At the HSE06 on r2SCAN geometries level, interstitial H (charge 0; as H on metal; nearest metals Zn at 1.8 Å, Zn at 2.0 Å, In at 2.3 Å, In at 3.0 Å and Zn at 3.1 Å) in amorphous In-Zn mixed oxide with a molar In-to-Zn ratio of 1:3 (remark: not checked against measurements; a learned potential made the glass; the structure isn't a minimum in HSE06; this form is never the stable one in HSE06) shows a standard deviation of the complete electron paramagnetic resonance line shape from hyperfine coupling to indium, gallium and hydrogen nuclei of 21.1 mT, a root-mean-square width of the entire electron spin resonance spectrum arising from indium, gallium and hydrogen hyperfine interactions (neglecting the nucleus that broadens it most) of 12.6 mT and a PR_spin (fraction of cell, ≈150 atoms) of 0.038. At the optB88-vdW//rev-vdW-DF2 level, the reaction TiI* → Ti* + I* on Si-terminated TiSi(210) (axes b < c < a) (remark: this method puts whole depositions too far uphill) shows a ΔrE for separately adsorbed species of 1.04 eV. At the HSE level, Ir at an interstitial site (Ir_i) in monoclinic hafnium oxide (lowest-energy configuration for each charge state) (remark: the supercell may bias an open shell's anisotropy; not checked against measurements) shows a formation energy shift per percent of tensile biaxial (001) strain, q = +2, at EF = EV of -165 meV/% and a formation energy strain slope, uniaxial tension ∥ [100], q = +2, EF − E_VBM = 0 of -43 meV/%. According to scalar-relativistic Hartree-Fock, the helium–gallium neutral-atom pair in isolation (lowest state found, impact parameter b = 0, vs. Ecm) (remark: not checked against measurements) has an internuclear separation at closest approach for E = 1000 eV of 0.2271 angstrom and an internuclear separation at closest approach for E = 3000 eV of 0.128 angstrom. At the PBEsol ΔSCF on r2SCAN+rVV10 geometries level, a C atom (in C14H17Ru; bonded to 3 H and C) of the adsorbed product of the step Ru(EtCp)2 → C14H17Ru* + H* (Ru(EtCp)2 dissociates at a C-H bond of an ethyl's CH3) on (2×2)-O_hcp/Ru(0001) at θ_O = 0.25 (surface coverage 0.99 nm⁻²) (remark: not checked against measurements; the product may have lower forms) shows a core-level C 1s binding-energy shift (relative to C bonded to 3 H and C in gaseous Ru(EtCp)2, after adding the adsorbate-free surface's work function) of -0.68 eV. According to r2SCAN+rVV10, the reaction B-O + HCl → B-Cl + H-O of one molecule with one B-O bond in B/P co-doped amorphous silica (3 B and 2 P per 14 Si, Si28B6P4O75 supercell) (at one 1.37 Å bond picked for a low transition state, with the attacked B bonded to 3 O, and the leaving O to 1 B and 1 Si at an angle of 118° to the bond, before the molecule comes) (remark: the glass is a bond-switching model) has a q_Bader(attacked B) of 2.41 e and a leaving O Bader charge of -1.61 e. At the DFT-LDA level, a perovskite SrTiO3 supercell of 8 formula units with 1 Ti replaced by Ga and 1 H added interstitially (lowest-energy configuration found, zero stress, space group Pm, pseudocubic axes a ≤ b ≤ c, single-domain response at 0 K and constant strain) (remark: the same calculation in r2SCAN+rVV10 missed its lab check; functionals disagree over twofold along one direction; functionals disagree on whether it's polar; the cell is polar, so this may be a frozen ferroelectric's response; omits the quantum motion that keeps real SrTiO3 non-polar) shows a minimum principal static relative permittivity of 98.1, an intermediate principal value of the static permittivity tensor of 145 and a max. principal static k-value of 317. At the detailed balance with unit sticking on r2SCAN+rVV10//rev-vdW-DF2 level, the HCHO adsorbate on Mo(321) (remark: the same calculation in rev-vdW-DF2 missed its lab check on binding energies) shows a log10 of the thermal desorption rate constant k_des in s⁻¹ at 200 °C of -12.5, a log10 of the thermal desorption rate constant k_des in s⁻¹ at 300 °C of -7.4 and a log10 of the thermal desorption rate constant k_des in s⁻¹ at 400 °C of -3.8. At the harmonic transition-state theory on r2SCAN+rVV10//rev-vdW-DF2 level, *Al(CH3CH(CH2)CH3)3I → *Al(CH3CH(CH2)CH3)2I + *CH3CH(CH2)CH3 on Al3Ti(110) (Al-terminated) (remark: the same calculation in rev-vdW-DF2 missed its lab check on barriers) shows a base-10 logarithm of the forward reaction rate constant in s⁻¹ at 200 °C of 1.9, a base-10 logarithm of the forward reaction rate constant in s⁻¹ at 300 °C of 3.6, a base-10 logarithm of the forward reaction rate constant in s⁻¹ at 400 °C of 4.8 and a log10 of the reverse reaction rate per site in s⁻¹ at unit coverages and 300 °C of 0.0. According to ωB97M-V//ωB97X-D3(BJ), the gas-phase ion-pair formation e⁻ + Ta(NEtMe) → Ta⁻ + NEtMe⁺ (rearranged) + e⁻ (remark: not checked against measurements; an atom's spin-orbit lowering may be too small) has a thermochemical threshold Eth(0 K) of 8.78 eV. According to ωB97M-V//ωB97X-D3(BJ), gaseous Ir(NH3)⁻ (triplet, in loosely held pieces, anion of: ammineiridium) (remark: the singlet is spin-contaminated, so the true gap is probably about twice this) has a singlet energy relative to the triplet (without ZPE) of 0.45 eV. At the harmonic transition-state theory on optB88-vdW//rev-vdW-DF2 level, the dissociation of SiH4* into SiH3* and H* on the Si-terminated C54 TiSi2(111) surface precovered with 10.3 Cl atoms/nm² (slab cell with a surface area of 1.36 nm²) (remark: the same calculation in rev-vdW-DF2 missed its lab check on clean surfaces' barriers; the layer has a lower arrangement that the search missed; the surface itself rearranges; counts from the reactant's rearranged layer; the top may be too high, as its layer is in a higher form than the reactant's; may include a further rebuilding of the surface) shows a log₁₀ of the reaction probability per gas-surface collision at 300 °C, without blocking by the layer of -11.1. According to ωB97M-V/SMD//B3LYP-D4 with 12 explicit outer waters plus a DLPNO-CCSD(T) correction found without them, the aqueous equilibrium [SnF3(H2O)3]⁺ + F⁻ ⇌ [SnF4(H2O)2] + H2O (remark: the same calculation in ωB97M-V/SMD missed its lab check; the method's mean absolute error on like measurements is 2.3 log units) has a log₁₀ K_bind (25 °C) of 6.8. At the r2SCAN+rVV10 level, the reaction O-[C4H12NSi]* + WCl5 → O-WCl4* + [C4H12NSi]Cl at a full inhibitor layer of bis(dimethylamino)dimethylsilane (bound by SiMe2(NMe2)2 + H* → SiC4H12N* + C2H7N; 1.8 per nm²) on amorphous Al2O3 with 7.2 OH/nm² (in-plane cell area 1.11 nm²) (remark: not checked against measurements; one patch of a glass that a learned potential made; the slab has a lower form) shows a final-state energy with products adsorbed, relative to reactants at infinite separation of -1.26 eV and a reaction energy from the separated reactants to the separated products of -0.67 eV. According to r2SCAN+rVV10, F in place of O at the head-to-tail 90° domain wall on (101) in tetragonal PbTiO3 (charge +1, defect at (0, 0.5, 0.5) of the non-polar parent's cell, one defect per 89 Å² of wall) (remark: not checked against measurements; the periodic cell distorts the wall's potential step; uncorrected for its images' field, which can attract the wall; a lower bound) has an Ea for domain-wall motion past the defect (overall, easy direction) of 0.075 eV and a largest overall uphill energy for the domain wall to get past the defect, harder of the two directions of 0.092 eV. At the r2SCAN-D4//PBE0-D3(BJ) level, the gas-phase reaction [BH2(OEt)]2 → 2 BH2(OEt) (remark: not checked against measurements) shows a heat of dissociation at 298 K of 50.6 kJ/mol. According to rev-vdW-DF2, surface dissociation of OH* to H* + O* on Rh(111) precovered by oxygen (9.9 atoms nm⁻²) (slab cell with a surface area of 1.01 nm²) (remark: this method missed its lab check on clean surfaces' barriers; the layer rearranges into a higher form than its reference, and a lower one may exist; the search may have missed a lower arrangement of the layer) has a forward activation barrier from the adsorbed reactant of 1.35 eV and a transition-state destabilisation relative to the clean surface, both energies referenced to the gas (positive = less stable) of 1.19 eV. According to r²SCAN, an In atom (bonded to 4 O; to 6 O without the defect; 2.63 Å from the defect) at an O vacancy (charge 0; the missing O was bonded to 1 In and 2 Ga; nearest metals Ga at 1.4 Å, Ga at 1.6 Å, In at 2.6 Å, In at 3.8 Å and In at 3.9 Å) in amorphous In-Ga mixed oxide with a molar In-to-Ga ratio of 1:1 (remark: not checked against measurements; a learned potential made the glass; with the core hole its sign may differ) has a ΔEB(In 1s, initial state) with respect to the pristine-film In average of 0.35 eV and a ΔEB(In 1s, initial state) with respect to the same site in the defect-free cell of 0.38 eV. At the HSE06 on r2SCAN geometries level, As-substituted Si3Ge (P-4m2, 4.17% of the Si sublattice, dopant concentration 1.5×10²¹ cm⁻³) (ordered alloy, periodic array of neutral dopants, site beside 2 Si and 2 Ge, at the undoped r2SCAN lattice, site symmetry mm2, no spin-orbit coupling) (remark: this method missed its lab check; another form is close in energy, and other methods may prefer it) shows a calculated bandgap shift of the undoped host with the same number of added electrons and a uniform compensating background of -0.058 eV. According to PBEsol on HSE06 geometries, a defect pair of B at a substitutional site and C at an interstitial site (B_Si–C_i) in silicon-I (charge 0, spin 1/2, about C2v symmetry, nucleus: Si with 1 B at 2.04 Å and 3 Si at 2.34 to 2.39 Å, 2.97 Å from the atom with the most spin, mean of 2 alike) has a Voronoi spin population of the atom of 0.054 electrons. At the HSE06-D3//r2SCAN+rVV10 level, the HF/amorphous InGaZnO4 adsorption system with a bare substrate (non-dissociative adsorption, θ = 0.86 nm⁻²) (remark: not checked against measurements; one small patch, and a learned potential made the glass; at best metastable, as a reacted form is lower in r2SCAN+rVV10) shows an E_ads (negative for stable adsorption) of -0.71 eV. According to r2SCAN molecular dynamics, a lattice N atom given an initial recoil energy in aluminum nitride (space group P63mc) (wurtzite-type, 192-atom supercell at 0 K, recoil atom 4-fold coordinated by Al, launched along [-0.79 -0.21 1 -0.34], 40° from head-on with a bonding partner, Al atom 1.5 Å along the launch line and 1.2 Å off it) has a peak kinetic energy of any non-PKA atom (29.7 eV recoil) of 5.0 eV. At the LAK + Boltzmann transport with a constant mean free path level, CaAl2Si2 (space group P-3m1) (r2SCAN-optimized geometry) (remark: the same calculation in r2SCAN missed its lab check; its Fermi surface is small, so slight doping could change this greatly; a component's sign depends on the scattering that is assumed; may not be converged; so anisotropic that a polycrystal's value can lie far from the mean) shows an initial slope dρ_H/dB of the ordinary Hall resistivity for B ∥ a at 295 K (negative if electron-like) of -60.2 ×10⁻¹⁰ m³/C, a low-field ordinary Hall coefficient RH at 295 K for B ∥ c of -73.4 ×10⁻¹⁰ m³/C and an ordinary Hall coefficient R0 in the weak-field limit at 295 K, averaged over directions (negative for electron-like carriers) of -64.6 ×10⁻¹⁰ m³/C. According to PBEsol + Boltzmann transport with a constant mean free path, filled skutterudite LaFe4P12 (r2SCAN-optimized geometry) (remark: the same calculation in r2SCAN missed its lab check) has an initial slope dρ_H/dB of the ordinary Hall resistivity at 295 K (negative if electron-like) of 5.66 ×10⁻¹⁰ m³/C. According to RPBE ΔSCF on r2SCAN+rVV10 geometries, an S atom (bonded to 2 C) of gaseous dimethyl sulfide (Me2S) (isolated molecular species) has a S 2p3/2 binding energy (referenced to the vacuum level, calibrated to one measured line) of 168.92 eV and a shift in S 2p3/2 core ionisation energy relative to sulfur attached to 2 H in H2S gas of -1.28 eV. According to harmonic transition-state theory on RPBE//rev-vdW-DF2, the reaction cyclo[CH(SiH3)CHCHCHCH]* → cyclo[CH(SiH2)CHCHCHCH]* + H* on Si-terminated hexagonal MoSi2(10-11) (remark: the saddle is mainly another motion than the bond's breaking) has a base-10 logarithm of the forward reaction rate constant in s⁻¹ at 200 °C of 2.3, a base-10 logarithm of the forward reaction rate constant in s⁻¹ at 300 °C of 3.9, a base-10 logarithm of the forward reaction rate constant in s⁻¹ at 400 °C of 5.0, a log10 of the reverse reaction rate per site in s⁻¹ at unit coverages and 300 °C of 0.8 and a log10 of the reaction probability per gas-surface collision at 300 °C of -12.8. At the PBE0-D3(BJ) level, the gas-phase reaction Ru(dmbd)(CO)3 → Ru(dmbd)(CO)2 + CO (dmbd: 2,3-dimethylbutadiene) shows a Ru-C bond distance to the departing ligand in the reactant complex of 1.912 angstrom, a summed Wiberg-Mayer bond order to the departing ligand of 0.89, a compliance-based force constant of the bond that breaks of 270 N/m, a net Bader charge on the leaving group in the reactant of -0.18 e and an electronic bond dissociation energy without fragment relaxation of 212 kJ/mol. At the rev-vdW-DF2 level, CNH(a) → CN(a) + H(a) on HfN(100)-Hf/N (remark: not checked against measurements; the program warned about an electronic state) shows a ΔrE for separately adsorbed species of -0.84 eV. At the harmonic transition-state theory on r2SCAN+rVV10//rev-vdW-DF2 level, the reaction of adsorbed TaI5 with adsorbed Si to form adsorbed TaI4 and adsorbed SiI on the Si-terminated (10-12) facet of TaSi2 (remark: the same calculation in rev-vdW-DF2 missed its lab check on barriers; a lower path, on which other bonds change too, may exist; the barrier may be far too high, as the path may not begin at the reactant's lowest pose) shows a log10(kf/s⁻¹) at 200 °C, per site at unit coverages of 2.9, a log10(kf/s⁻¹) at 300 °C, per site at unit coverages of 4.7, a log10(kf/s⁻¹) at 400 °C, per site at unit coverages of 5.9 and a log10 of the reverse reaction rate per site in s⁻¹ at unit coverages and 300 °C of -6.1. According to ωB97M-V//ωB97X-D3(BJ), gaseous RuCl3 (name: ruthenium trichloride) has a Ru(4d) character of the attached electron's orbital at the anion's equilibrium geometry of 84 %, a Ru(5s) character of the attached electron's orbital at the anion's equilibrium geometry of 11 %, a Cl(3p) character of the attached electron's orbital at the anion's equilibrium geometry of 5 % and a root-mean-square orbital radius r_rms of the excess electron (relaxed anion) of 1.2 angstrom. At the r2SCAN+rVV10 level, P42/nmc tetragonal Hf0.5Zr0.5O2, B on 6.25% of cation sites, compensating O vacancies on 1.56% of O sites (no applied stress, one SQS realization with cell contents Hf15Zr15B2O63) (remark: the tetragonal cell is distorted, and is tetragonal only on average) shows a Bader charge of B (average) of 2.43 e, a Bader charge of Hf (average) of 2.73 e, a Bader charge of Zr (average) of 2.70 e and a Bader charge of O (average) of -1.37 e. According to r2SCAN+rVV10, HI on α-quartz SiO2(0001) with 9.7 geminal silanols per nm² (non-dissociative adsorption, θ = 0.70 nm⁻²) has an E_def,surf of 0.02 eV, a ΔE_def of the adsorbate of 0.00 eV, an adsorbate-surface interaction energy E_int at the adsorbed geometry of -0.27 eV, a change in nonlocal dispersion energy on adsorption of -0.14 eV, a change in zero-point energy upon adsorption of 0.03 eV and a maximum harmonic frequency of the adsorbate of 2250 cm^-1.